Calculated properties

At the r2SCAN level, CdS6I2 (space group C2/m, No. 12) shows a r2SCAN band gap before spin-orbit correction of 2.03 eV.
At the r2SCAN+rVV10 level, CsMgSbTe3 (space group P21/m) shows a calculated band gap of 1.28 eV.
At the r2SCAN+rVV10 level, BiPd5Se2 (space group I4/mmm, No. 139) shows a DOS at the Fermi level (SOC included) of 0.49 per eV per atom.
According to r2SCAN shifted to the HSE06 gap, sodium dithionate (Na2S2O6) (space group P-31m, No. 162) has an absorption threshold for vertical transitions at α = 1 μm⁻¹ of 6.53 eV, a calculated absorption onset relative to the band gap of 0.00 eV, an absorption threshold for vertical transitions at α = 10 μm⁻¹ of 6.85 eV, a 589 nm absorption coefficient due to k-conserving transitions of 0.00 per μm and a photovoltaic efficiency limit of a 0.5 μm film from direct optical transitions of 0.0 %.
At the r2SCAN+U level, NaBaFeAmO6 (space group F-43m) shows an onset of opposite-spin states below the top of the valence band of 0.47 eV and an energy separation between the spin-up and spin-down conduction band minima of 1.56 eV.
According to r2SCAN, Ga4Au4Mg5 (space group I4/m, No. 87) has a formation energy of -0.36 eV atom⁻¹.
According to HSE06, ZnCuGe2O6 (space group C2/c, No. 15) has a maximum magnitude of the atomic-sphere moment μ(Cu) of 0.78 μ_B.
At the r2SCAN shifted to the HSE06 gap level, BaSrCN2Br2 (space group Cm, No. 8) shows an index of refraction along b at a wavelength of 589 nm of 1.75, a 589 nm refractive index for polarization 22° off the c-axis of 1.76 and a refractive index at 589 nm for light polarized at 15° to a of 2.00.
According to r2SCAN+U+rVV10 shifted to the HSE06 gap, Tl2FeBr2F2 (space group C2/m) has an absorption threshold for vertical transitions at α = 1 μm⁻¹ of 3.88 eV, a calculated absorption onset relative to the band gap of 0.43 eV, an absorption threshold for vertical transitions at α = 10 μm⁻¹ of 4.36 eV, a 589 nm absorption coefficient due to k-conserving transitions of 0.00 per μm and a photovoltaic efficiency limit of a 0.5 μm film from direct optical transitions of 0.2 %.
According to r2SCAN, Ga4Cu2PdSr (space group R-3m, No. 166) has an ε_2^inter(3 eV) of 11 and an ε_2^inter(5 eV) of 6.9.
At the r2SCAN level, Al2AuCa (space group Cmcm, No. 63) shows a stiffness coefficient c11 of 154 GPa, a stiffness coefficient c12 of 54.1 GPa, a stiffness coefficient c13 of 73.0 GPa, a stiffness coefficient c22 of 109 GPa, a stiffness coefficient c23 of 21.8 GPa and a stiffness coefficient c33 of 117 GPa.
According to r2SCAN, silver(II) fluorosulfate (AgS2O6F2) (space group P21/c, No. 14) has a N_V (300 K) of 1.1e+20 cm⁻³, a VB1–VB2 splitting in the spin channel of the VBM of 0.05 eV and a magnitude of the VBM offset between spin channels of 0.29 eV.
According to r2SCAN+rVV10 shifted to the HSE06 gap, MgSrBaAsP (space group Cmc21, No. 36) has a real part of the refractive index for E ∥ a at 589 nm of 3.40, an index of refraction along b at a wavelength of 589 nm of 3.34 and an index of refraction along c at a wavelength of 589 nm of 3.43.
According to r2SCAN, SnGaY2Ge (space group Pmmn, No. 59) has a calculated band gap in the presence of spin-orbit coupling of 0.00 eV.
According to r2SCAN, ordered Sr0.5Ca0.5Si2 (space group I-4m2, No. 119) has an ε′(633 nm) of -3.5 and an optical dielectric constant (imaginary part, 633 nm) of 11.
According to r2SCAN, V5TiSb2 (space group P-4m2, No. 115) has a distance between the nearest titanium and vanadium atoms of 2.48 angstrom, a distance between nearest vanadium atoms of 2.48 angstrom and a distance between the nearest vanadium and antimony atoms of 2.76 angstrom.
At the r2SCAN+U level, manganese(II) hexafluoroarsenate (Mn(AsF6)2) (space group I-42d, No. 122) shows a V_zz(Mn) of 1.00 ×10²¹ V/m², an EFG asymmetry parameter η at the Mn site of 0.00, a Mn quadrupolar coupling magnitude of 7.99 MHz, a highest nuclear quadrupole resonance frequency of manganese of 2.40 MHz, a V_zz(As) of 8.59 ×10²¹ V/m² and an EFG asymmetry parameter η at the As site of 0.10.
According to r2SCAN, AgYSi2 (space group Cmcm, No. 63) has a distance between nearest silicon atoms of 2.28 angstrom, a distance between the nearest silver and silicon atoms of 2.55 angstrom and a distance between the nearest yttrium and silicon atoms of 3.02 angstrom.
According to r2SCAN+rVV10, Eu3CdO (space group Pm-3m) has a small-sphere absorption in water over the 400–700 nm range of 29 μm²/μm³ and a small-sphere absorption in water over the 700–1350 nm range of 12 μm²/μm³.
At the r2SCAN+rVV10 level, C22H22Cl2S2 (space group P-1) shows a Cl quadrupolar coupling magnitude of 69.3 MHz and a highest nuclear quadrupole resonance frequency of chlorine of 34.8 MHz.
According to r2SCAN, Na2AlRh2O6 (space group C2/m) has a density-of-states mass of conduction electrons of 19 m₀, an effective density of states for electrons at T = 300 K of 2.2e+21 cm⁻³, a CB1–CB2 separation within the CBM spin channel of 1.45 eV, an effective mass of a hole (m*_h) of 20 m₀, a hole density-of-states effective mass of 23 m₀ and a N_V (300 K) of 2.7e+21 cm⁻³.
At the r2SCAN+rVV10 level, InCe3K4S8 (space group R-3m, No. 166) shows a net magnetization of 0.18 μB/atom.
At the r2SCAN level, IrScAs (space group P-62m, No. 189) shows an ε_2^inter(3 eV) of 17 and an ε_2^inter(5 eV) of 11.
At the r2SCAN level, Sc2Fe2Co15 (space group R-3m) shows an electronic DOS at the Fermi energy of 0.68 per eV per atom.
According to r2SCAN, AuSrTeO6 (space group C2, No. 5) has a VB1–VB2 splitting in the spin channel of the VBM of 0.85 eV.
According to r2SCAN+rVV10, C22H24Cd2N6O14 (space group P-1) has an occupation n_2p per C atom of 2.6, a mean energy of the filled carbon 2p states measured from the valence band edge of -5.29 eV, an occupation n_2p per O atom of 4.8 and a mean energy of the filled oxygen 2p states measured from the valence band edge of -3.71 eV.
At the r2SCAN level, TiTaAu (space group P4/nmm) shows a lightness in the CIE L*a*b* color space of 80, a CIE a* of -1, a CIELAB b* of 2 and a C*_ab of 2.
According to r2SCAN, Pt3PdEu4 (space group Pmm2, No. 25) has a net magnetization of 1.65 T and a spin polarization of the density of states at the Fermi level of 88 %.
At the r2SCAN level, SnInNb6 (space group Pm-3, No. 200) shows a stiffness coefficient c11 of 223 GPa, a stiffness coefficient c12 of 138 GPa and a stiffness coefficient c44 of 8.0 GPa.
At the r2SCAN level, Y7AsP5 (space group Cmcm, No. 63) shows a distance between the nearest yttrium and phosphorus atoms of 2.70 angstrom and a distance between the nearest yttrium and arsenic atoms of 2.89 angstrom.
According to r2SCAN, DyCo2B2 (space group I4/mmm) has a ⟨V_Bader⟩(Dy) of 14.8 Å3, a ⟨V_Bader⟩(Co) of 11.1 Å3 and a ⟨V_Bader⟩(B) of 10.6 Å3.
At the r2SCAN level, the Mössbauer signal from 121Sb nuclei in IrRh3Ca2Sb4 (space group P-4m2, No. 115) shows a mean IS (vs. InSb) of 1.77 mm/s.